Calculated properties

dissociation of adsorbed Si3H8 into adsorbed SiH3SiH2SiH2 and H on CO-precovered Ni/Si-terminated NiSi(111) (8.6 CO/nm²), 1.16 nm² cell by harmonic transition-state theory on RPBE//rev-vdW-DF2 (remark: the surface itself rearranges; the layer rearranges into a higher form than its reference, and a lower one may exist; the saddle is mainly another motion than the bond's breaking) → 300 °C reverse rate constant per site at unit coverages, log10(k/s⁻¹) -3.2, decadic logarithm of the reactive sticking coefficient at 300 °C in the absence of blocking by the layer -21.0
the reaction SiH2Cl2* → SiHCl2* + H* on Si-terminated tetragonal WSi2(112) precovered with 14.5 O per nm², 1.24 nm² cell by harmonic transition-state theory on r2SCAN+rVV10//rev-vdW-DF2 (remark: the same calculation in rev-vdW-DF2 missed its lab check on clean surfaces' barriers; the surface itself rearranges; the layer rearranges into a higher form than its reference, and a lower one may exist; an adsorbed state may be short-lived; the layer rearranges into a lower form than its reference; the layer has a lower arrangement that the search missed; the barrier may be too high, as the path starts above the reactants' lowest state; may include a further rebuilding of the surface) → 300 °C reverse rate constant per site at unit coverages, log10(k/s⁻¹) -6.2
reaction Ru(PhEt)(chd)* + O* → Ru(cyclo[CH2CHCHCHCHCH])(PhEt)* + OH* on Ru(10-11), PhEt: ethylbenzene, chd: 1,3-cyclohexadiene by harmonic transition-state theory on rev-vdW-DF2 (remark: this method missed its lab check on barriers; an adsorbate's ring lies on the surface, and has nearly left its metal; a lower path, on which other bonds change too, may exist) → 300 °C reverse rate constant per site at unit coverages, log10(k/s⁻¹) -29.3
reaction Ni(CH3CH(CH2)CH3)Cl* → Ni(CH3C(CH2)CH3)Cl* + H* on Al-terminated NiAl(100) by harmonic transition-state theory on r2SCAN+rVV10//rev-vdW-DF2 (remark: the same calculation in rev-vdW-DF2 missed its lab check on barriers; a bond is so stretched that an adsorbate may be little more than its pieces; the barrier may be too low, as DFT didn't follow the whole path) → 300 °C reverse rate constant per site at unit coverages, log10(k/s⁻¹) 8.0
the reaction Rh(hfac)* + H* → Rh* + Hhfac* on Rh(100), Hhfac: hexafluoroacetylacetone (enol), hfac: hexafluoroacetylacetonate by harmonic transition-state theory on rev-vdW-DF2 (remark: this method missed its lab check on barriers) → 300 °C reverse rate constant per site at unit coverages, log10(k/s⁻¹) 4.4
the reaction N2O* → N2* + O* on Ir(111) precovered with 1.9 (Cp) per nm², 1.61 nm² cell by harmonic transition-state theory on r2SCAN+rVV10//rev-vdW-DF2 (remark: the same calculation in rev-vdW-DF2 missed its lab check on clean surfaces' barriers; the layer has a lower arrangement that the search missed; counts from the reactant's rearranged layer; the top may be too high, as its layer is in a higher form than the reactant's) → 300 °C reverse rate constant per site at unit coverages, log10(k/s⁻¹) -7.5, decadic logarithm of the reactive sticking coefficient at 300 °C in the absence of blocking by the layer 0.0
SiH4* → SiH3* + H* on Cl-precovered, Si-terminated tetragonal MoSi2(112) (4.8 Cl/nm²), 1.24 nm² cell by harmonic transition-state theory on r2SCAN+rVV10//rev-vdW-DF2 (remark: the same calculation in rev-vdW-DF2 missed its lab check on clean surfaces' barriers; the surface itself rearranges; the layer rearranges into a higher form than its reference, and a lower one may exist; the saddle has no imaginary mode on a rigid slab) → 300 °C reverse rate constant per site at unit coverages, log10(k/s⁻¹) 6.3
the reaction CH2CCH2* → CH2CCH* + H* on Co(0001) by harmonic transition-state theory on r2SCAN+rVV10//rev-vdW-DF2 (remark: the same calculation in rev-vdW-DF2 missed its lab check on barriers; the saddle is mainly another motion than the bond's breaking) → 300 °C reverse rate constant per site at unit coverages, log10(k/s⁻¹) 4.0, reactive sticking coefficient at 300 °C (log10) 0.0
the reaction HI* → H* + I* on Si-terminated NiSi2(111) precovered with 6.9 I per nm², 1.15 nm² cell by harmonic transition-state theory on RPBE//rev-vdW-DF2 → 300 °C reverse rate constant per site at unit coverages, log10(k/s⁻¹) 3.2
the reaction SiBr2Cl2* → SiBr2Cl* + Cl* on Sc/Si-terminated ScSi(010) (axes c < a < b) by harmonic transition-state theory on r2SCAN+rVV10//rev-vdW-DF2 (remark: the same calculation in rev-vdW-DF2 missed its lab check on barriers; it probably has a faster way to split; only an estimate, as no saddle converged; a reactant or product has no intact minimum) → 300 °C reverse rate constant per site at unit coverages, log10(k/s⁻¹) -23.1
elementary step NiCl2(ads) → NiCl(ads) + Cl(ads) on Ni-terminated δ-Ni2Si(100) (cell axes b < a < c) at Ni precoverage of 22.9 nm⁻², 1.05 nm² cell by harmonic transition-state theory on rev-vdW-DF2 (remark: this method missed its lab check on clean surfaces' barriers; no saddle was found on the path) → 300 °C reverse rate constant per site at unit coverages, log10(k/s⁻¹) 11.6, reactive sticking coefficient at 300 °C (log10) 0.0
reaction Si3H8* → SiH3SiH2* + SiH3* on Si-terminated C54-TiSi2(111) precovered with 4.4 CH3CH(CH3)O per nm², 1.36 nm² cell by harmonic transition-state theory on optB88-vdW//rev-vdW-DF2 (remark: the same calculation in rev-vdW-DF2 missed its lab check on clean surfaces' barriers; the surface itself rearranges; the layer rearranges into a higher form than its reference, and a lower one may exist; an adsorbed state may be short-lived; the layer has a lower arrangement that the search missed; the saddle has no imaginary mode on a rigid slab; counts from the reactant's rearranged layer; the top may be too high, as its layer is in a higher form than the reactant's; the search may have missed a lower arrangement of the layer) → 300 °C reverse rate constant per site at unit coverages, log10(k/s⁻¹) 0.5